ωB97M-V/SMD//B3LYP-D4 run on second transition state of Si-O bond rupture in the wet etching of SiO2 by aqueous H2PO4⁻ (cluster model Si(OSiH3)3-OH), 3 further explicit waters, etchant at 1 mol/L, associative path; at this point: Si-O breaks and H transfer finished: Wiberg bond index (WBI) for the Si-O bond to the departing group = 0.45, net atomic charge of the silicon centre from intrinsic atomic orbitals = 1.86 e, leaving O atom charge (IAO) = -0.77 e
ωB97M-V/SMD//B3LYP-D4 run on the first intermediate in the aqueous cleavage of the Si-O bond of SiF3-OSi(OH)3 (a cluster model of SiO2) by water (helped by NH3), 3 further explicit waters, etchant at 1 mol/L, associative path; at this point: adduct finished: Wiberg bond index (WBI) for the Si-O bond to the departing group = 0.72, net atomic charge of the silicon centre from intrinsic atomic orbitals = 2.04 e, leaving O atom charge (IAO) = -1.03 e
ωB97M-V/SMD//B3LYP-D4 run on third transition state in the aqueous cleavage of the Si-O bond of SiF2-O in the ring SiF2O(SiH2O)3 (a cluster model of SiO2) by water, 3 further explicit waters, in pure water, associative path; at this point: Si-O breaks and H transfer finished: Wiberg bond index (WBI) for the Si-O bond to the departing group = 0.38, net atomic charge of the silicon centre from intrinsic atomic orbitals = 1.96 e, leaving O atom charge (IAO) = -0.90 e
ωB97M-V/SMD//B3LYP-D4 run on TS2 (Si(OSiH3)F2-OSiH3 + HF, Si–O cleavage, SiO2 cluster model, aq.), 1 further explicit water, etchant at 1 mol/L, associative path; at this point: H transfer finished: Wiberg bond index (WBI) for the Si-O bond to the departing group = 0.47, net atomic charge of the silicon centre from intrinsic atomic orbitals = 2.03 e, leaving O atom charge (IAO) = -0.84 e
ωB97M-V/SMD//B3LYP-D4 run on first intermediate in the aqueous cleavage of the Si-O bond of Si(OH)3-OH by acetic acid, 3 further explicit waters, etchant at 1 mol/L, associative path; at this point: adduct finished: Wiberg bond index (WBI) for the Si-O bond to the departing group = 0.71, net atomic charge of the silicon centre from intrinsic atomic orbitals = 1.88 e, leaving O atom charge (IAO) = -0.91 e
ωB97M-V/SMD//B3LYP-D4 run on transition state in the aqueous cleavage of the Si-O bond of Si(OSiH3)2(CH3)-OSiH3 (a cluster model of a low-k organosilicate) by two HF, 3 further explicit waters, etchant at 1 mol/L, its parts already together, direct path with no adduct; at this point: Si-F forms, Si-O breaks and 5 H transfers finished: Wiberg bond index (WBI) for the Si-O bond to the departing group = 0.49, net atomic charge of the silicon centre from intrinsic atomic orbitals = 1.78 e, leaving O atom charge (IAO) = -0.99 e, Wiberg bond index (WBI) for the incipient Si–F bond = 0.39
ωB97M-V/SMD//B3LYP-D4 run on third transition state in the aqueous cleavage of the Si-O bond of Si(OH)3-OH by NH3, 3 further explicit waters, etchant at 1 mol/L, associative path; at this point: Si-O breaks and H transfer finished: Wiberg bond index (WBI) for the Si-O bond to the departing group = 0.36, net atomic charge of the silicon centre from intrinsic atomic orbitals = 1.84 e, leaving O atom charge (IAO) = -0.72 e
ωB97M-V/SMD//B3LYP-D4 run on second intermediate in the aqueous cleavage of the Si-O bond of Si(OSiH3)F2-OSiH3 (a cluster model of SiO2) by HF2⁻ with NH4⁺, 3 further explicit waters, etchant at 1 mol/L, its parts already together, associative path; at this point: adduct finished: Wiberg bond index (WBI) for the Si-O bond to the departing group = 0.38, net atomic charge of the silicon centre from intrinsic atomic orbitals = 1.96 e, leaving O atom charge (IAO) = -0.85 e
ωB97M-V/SMD//B3LYP-D4 run on the first transition state in the aqueous cleavage of the Si-O bond of Si(NH2)(OH)2-OSiH3 (a cluster model of silicon oxynitride) by F⁻, 3 further explicit waters, etchant at 1 mol/L, associative path; at this point: Si-F forms finished: Wiberg bond index (WBI) for the Si-O bond to the departing group = 0.65, net atomic charge of the silicon centre from intrinsic atomic orbitals = 1.87 e, leaving O atom charge (IAO) = -1.03 e, Wiberg bond index (WBI) for the incipient Si–F bond = 0.18
ωB97M-V/SMD//B3LYP-D4 run on second intermediate in the aqueous cleavage of the Si-O bond of Si((CH2)3NH2)(OH)2-OSiH3 (a cluster model of a low-k film or a silane's monolayer) by HF with H3O⁺, 3 further explicit waters, etchant at 1 mol/L, its parts already together, associative path; at this point: adduct finished: Wiberg bond index (WBI) for the Si-O bond to the departing group = 0.27, net atomic charge of the silicon centre from intrinsic atomic orbitals = 1.84 e, leaving O atom charge (IAO) = -0.85 e, Si–F Wiberg index for the newly created bond = 0.54
ωB97M-V/SMD//B3LYP-D4 run on the third transition state in the aqueous cleavage of the Si-O bond of Si(OH)3-OH by HF, 2 further explicit waters, etchant at 1 mol/L, associative path; at this point: Si-O breaks finished: Wiberg bond index (WBI) for the Si-O bond to the departing group = 0.22, net atomic charge of the silicon centre from intrinsic atomic orbitals = 1.96 e, leaving O atom charge (IAO) = -0.75 e
ωB97M-V/SMD//B3LYP-D4 run on first intermediate in the aqueous cleavage of the Si-O bond of Si(OSiH3)3-OH (a cluster model of SiO2) by F⁻ with NH4⁺, 3 further explicit waters, etchant at 1 mol/L, its parts already together, associative path; at this point: adduct finished: Wiberg bond index (WBI) for the Si-O bond to the departing group = 0.69, net atomic charge of the silicon centre from intrinsic atomic orbitals = 1.89 e, leaving O atom charge (IAO) = -0.88 e, Si–F Wiberg index for the newly created bond = 0.45